DFT results

monoclinic Mg<sub>2</sub>La<sub>3</sub>In<sub>4</sub> in C2/m, (010) surface plane, 7.4-Å-thick slab by r2SCAN meta-GGA → mean NN distance 3.070 angstrom, z<sub>max</sub> − z<sub>min</sub> of the slab's atomic positions 5.389 angstrom, shortest interatomic distance 2.876 angstrom
B19 TiPd in Pmma, (100) surface, 9.1 Å film by GGA-PBEsol → mean NN distance 2.637 angstrom, z<sub>max</sub> − z<sub>min</sub> of the slab's atomic positions 6.852 angstrom, shortest interatomic distance 2.607 angstrom
tetragonal CdSiN<sub>2</sub> in I-42d, (110) surface plane, 10.1-Å-thick slab by HSE06 hybrid DFT → mean NN distance 1.830 angstrom, z<sub>max</sub> − z<sub>min</sub> of the slab's atomic positions 9.148 angstrom, shortest interatomic distance 1.640 angstrom
CoNi4Cu3 in P3m1, (11-20) surface, 6.2 Å film by GGA-PBEsol → mean NN distance 2.377 angstrom, z<sub>max</sub> − z<sub>min</sub> of the slab's atomic positions 4.907 angstrom, shortest interatomic distance 2.287 angstrom
Mn2AuN in R-3m, (11-20) face, 7.2 Å film by GGA-PBEsol → mean NN distance 2.085 angstrom, z<sub>max</sub> − z<sub>min</sub> of the slab's atomic positions 5.727 angstrom, shortest interatomic distance 1.845 angstrom
orthorhombic Ag<sub>7</sub>Zn<sub>2</sub>Ga<sub>2</sub> in Imm2, (010) surface plane, 5.9-Å-thick slab by r2SCAN meta-GGA → mean NN distance 2.657 angstrom, z<sub>max</sub> − z<sub>min</sub> of the slab's atomic positions 4.411 angstrom, shortest interatomic distance 2.604 angstrom
orthorhombic SiAs<sub>2</sub>, free-standing 2D crystal, 2L by HSE06+D3 → mean NN distance 2.374 angstrom, thickness between the outermost atoms 13.58 angstrom, average layer-to-layer distance 7.590 angstrom
YbPb in P4/mmm, (101) surface, 5.5 Å film by r2SCAN meta-GGA (remark: doubtful) → mean NN distance 3.297 angstrom, shortest interatomic distance 3.297 angstrom
monoclinic WCr<sub>5</sub> in C2/m, (110) surface plane, 11.0-Å-thick slab by r2SCAN meta-GGA → mean NN distance 2.372 angstrom, z<sub>max</sub> − z<sub>min</sub> of the slab's atomic positions 9.668 angstrom, shortest interatomic distance 2.241 angstrom
Hf5NbFe4 in P4/mmm, (101) surface, 12.2 Å film by GGA-PBEsol → mean NN distance 2.613 angstrom, z<sub>max</sub> − z<sub>min</sub> of the slab's atomic positions 11.47 angstrom, shortest interatomic distance 2.436 angstrom
monoclinic PtPd<sub>2</sub>Ag<sub>6</sub> in C2/m, (100) surface plane, 8.4-Å-thick slab by r2SCAN meta-GGA → mean NN distance 2.772 angstrom, z<sub>max</sub> − z<sub>min</sub> of the slab's atomic positions 7.037 angstrom, shortest interatomic distance 2.695 angstrom
rhombohedral Sr<sub>2</sub>RhZn in R3m, (11-20) surface plane, 6.5-Å-thick slab by r2SCAN meta-GGA → mean NN distance 2.749 angstrom, z<sub>max</sub> − z<sub>min</sub> of the slab's atomic positions 4.292 angstrom, shortest interatomic distance 2.386 angstrom
tetragonal Ir<sub>2</sub>PdGa<sub>3</sub> in P4/mmm, (110) surface plane, 6.2-Å-thick slab by r2SCAN meta-GGA → mean NN distance 2.581 angstrom, z<sub>max</sub> − z<sub>min</sub> of the slab's atomic positions 4.583 angstrom, shortest interatomic distance 2.527 angstrom
Heusler TiCo<sub>2</sub>Sn, (110) surface plane, 4.2-Å-thick slab by GGA-PBEsol → mean NN distance 2.349 angstrom, z<sub>max</sub> − z<sub>min</sub> of the slab's atomic positions 2.661 angstrom, shortest interatomic distance 2.268 angstrom
monoclinic La<sub>2</sub>GaN<sub>3</sub> in C2/c, (001) surface plane, 5.9-Å-thick slab by HSE06 hybrid DFT → mean NN distance 2.071 angstrom, z<sub>max</sub> − z<sub>min</sub> of the slab's atomic positions 4.851 angstrom, shortest interatomic distance 1.920 angstrom
trigonal SrTa<sub>2</sub>O<sub>6</sub> in P-31m, (10-11) surface plane, 10.4-Å-thick slab by HSE06 hybrid DFT → mean NN distance 1.967 angstrom, z<sub>max</sub> − z<sub>min</sub> of the slab's atomic positions 9.138 angstrom, shortest interatomic distance 1.793 angstrom